Simulation summary

A surface Ti atom (bonded to 5 O, and to O of the adsorbate; 2.5 Å below the adsorbate-free surface's top heavy atom) beside intact adsorbed EtOH on chlorinated rutile TiO2(110), with 2.6 terminal Cl and 2.6 bridging Cl per nm² (coverage 0.87 per nm²) was studied in HSE06 ΔSCF on r2SCAN+rVV10 geometries (remark: its lab check passed, but had no case like this; the substrate's Ti line converged slowly; less sure, as electrons probably drifted into a level that the hole pulls down; less sure for a transition metal in a compound), where its Ti 2p3/2 core-level shift with respect to the substrate line equals 0.11 eV.